1. Si3≡C• dangling bond near the SiO2/4H-SiC polar-face interfaces, model 2, 0.8 Å into the 4H-SiC from interface 2, the C face, (000-1), of 4H-SiC against SiO2, total charge 0, reaction: C• + H2 → C-H + H: HISS + transition-state theory with a kT/h prefactor (remark: one path at one site in one model; the same calculation in HSE06 missed its lab check) log10 of the forward rate constant (s⁻¹) from the ZPE-corrected barrier at 125 °C 1.1, log10 of the forward rate constant (s⁻¹) from the ZPE-corrected barrier at 400 °C 6.2, log10 of the ZPE-corrected reverse rate constant in s⁻¹ at 125 °C 2.6, log10 of the ZPE-corrected reverse rate constant in s⁻¹ at 400 °C 7.1
2. rhombohedral ZnInGaO4 (zinc indium gallium oxide) (R3m), Si_{i}: r2SCAN (remark: the spin is unsure; a lower state may be missing) no. of unpaired electrons for defect charge +2 0.0
3. Si–O bond cleavage in the silicon oxynitride cluster model Si(OSiH3)2(NH2)-OSiH3 by HF2⁻ in aqueous solution, 3 extra explicit H2O, [etchant] = 1 M, associative pathway: ωB97M-V/C-PCM//B3LYP-D4 (remark: this method missed its lab check; in ωB97M-V/SMD it lies below a neighboring minimum, so is no barrier from that side) Gibbs energy of activation Δ‡G for TS1 measured from the isolated reactants (formation of the Si-F bond, 25 °C) 55.5 kJ/mol
4. amorphous phosphosilicate with a 1:8 phosphorus-to-silicon atom ratio (represented by Si32P4O74), one NH3 molecule, min.-energy site, 1 cell, d(center–nearest atom) = 2.22 Å in pristine glass, min. contact d(H···O) = 1.91 Å: r2SCAN on r2SCAN+rVV10 geometries (remark: not checked against measurements; the glass is a bond-switching model) insertion energy (from the gas phase, negative when bound) -0.51 eV
5. CH3CNHC adsorbed on Rh(111): RPBE//rev-vdW-DF2 (remark: the same calculation in rev-vdW-DF2 missed its lab check) formation energy w.r.t. CH4(g) + NH3(g) + H2(g) 4.50 eV
6. gaseous RhCl2(NH2)⁺, doublet, cation of: amidodichlororhodium: r2SCAN-D4//ωB97X-D3(BJ) change in electronic energy from doublet to quartet 0.34 eV
7. orthorhombic ordered Hf0.5Zr0.5O2 (Cmmm), B_{Hf}, Δμ_B = 0 eV, Δμ_Hf = 0 eV, relative to the elemental phases: r2SCAN with HSE06 band edges (remark: not checked against measurements) defect formation energy at the valence band maximum (q = +3) 5.39 eV, defect formation energy at the valence band maximum (q = +2) 6.24 eV, defect formation energy at the valence band maximum (q = -1) 8.96 eV, formation energy for EF in the middle of the band gap 6.31 eV
8. Pt(111)/wz-Al0.67Sc0.33N(0001)/Pt(111) heterostructure under short-circuit conditions, 8 cation planes thick, ordered alloy with zigzag chains of the rarer cation, fcc Pt strained to fit the film, abrupt single-domain model, with Al in place of all the outermost cations at its top interface, polarized away from the top interface, planes counted from the interface that the polarization points away from: r2SCAN+rVV10 (remark: not checked against measurements) local cation–anion polar displacement normal to the interface at cation plane 7 0.51 Å, local cation–anion polar displacement normal to the interface at cation plane 8 0.56 Å
9. an isolated pair of neutral H and Hg atoms, lowest electronic state found, spin-unrestricted: scalar-relativistic r2SCAN expectation value of S² at a separation of 1.3 Å 0.76, expectation value of S² at a separation of 1.4 Å 0.76, expectation value of S² at a separation of 1.5 Å 0.76, expectation value of S² at a separation of 1.6 Å 0.76
10. anatase (TiO2), Cu_{i}, under the most favourable growth conditions for the dopant, Δμ_Cu = 0 eV relative to the elemental phase: r2SCAN with HSE06 band edges (remark: a lower state may be missing; not checked against measurements) defect formation energy at the valence band maximum (q = +3) -5.88 eV, defect formation energy at the valence band maximum (q = +2) -4.38 eV, defect formation energy at the valence band maximum (q = +1) -1.65 eV, formation energy for EF in the middle of the band gap -0.75 eV
11. cubic intermetallic RuTi (Pm-3m), W diffusion by exchange with a vacancy, substitutional on the Ru site, paired with V_Ru: optB86b-vdW on r2SCAN geometries (remark: not checked against measurements; an upper bound; activation energies built on it missed their lab check) 3D migration barrier 4.14 eV, energy of the highest solute–vacancy exchange transition state above the lowest-energy solute–vacancy pair 3.69 eV
12. an extra Na atom in organosilicate glass (SiCOH) with CH2 as a quarter of its bridges, charge +1, mean over cells' lowest sites: r2SCAN (remark: this method missed its lab check; the glass is a bond-switching model) shortest interatomic distance from Na 2.41 Å
13. a-SiCN:H with 39 at.% H (modeled as Si36N22C28H54), reaction Si-N + NH3 → Si-NH2 + H-N of one molecule with one Si-N bond, one scissile bond of 1.79 Å chosen for a low-energy product, 4 N around the attacked Si, 3 Si around the leaving N at 112° and 127° to the scissile bond: r2SCAN on r2SCAN+rVV10 geometries (remark: the same calculation in r2SCAN+rVV10 missed its lab check on reaction energies; the glass is a bond-switching model) overall reaction energy from the free gas molecule and guest-free glass to the product (negative if downhill) -0.98 eV
14. gaseous Mo(CO)4(PF3), name: tetracarbonyl(trifluorophosphine)molybdenum: B2GP-PLYP-D3(BJ)//ωB97X-D3(BJ) (remark: not checked against measurements) vertical ionization energy 8.74 eV, AIE 8.46 eV, EA_v 1.88 eV, adiabatic electron affinity (AEA) 2.16 eV, negative-ion vertical detachment energy 2.42 eV
15. gas-phase reaction Zr(NHMe)(OMe)3 → ZrH(OMe)3 + HN=CH2: ωB97M-V//PBE0-D3(BJ) (remark: not checked against measurements) ΔrH(298 K) 193.2 kJ/mol, G(products) − G(reactants) at 298 K and 1 bar 150 kJ/mol, G(products) − G(reactants) at 500 K and 1 bar 118 kJ/mol, G(products) − G(reactants) at 700 K and 1 bar 86 kJ/mol
16. beta-Si3N4 (P63/m), vacancy of N, on the N site with 3 Si neighbours at a mean 1.73 Å, net spin 0 μB at charge +1 and 1 μB at charge 0: HISS + one-dimensional multiphonon theory with HSE06 coupling (remark: from an extrapolated curve; other routes probably dominate; such values missed their lab check badly, and real capture can be far faster) electron-capture cross section of the +1 charge state at 300 K, direct multiphonon process 9.1e-23 cm²